Simulation summary

At the PBE0 level, GaScB2N4 (space group Cm) (on the lattice of GaAlB2N4) shows a calculated band gap of 4.7 eV.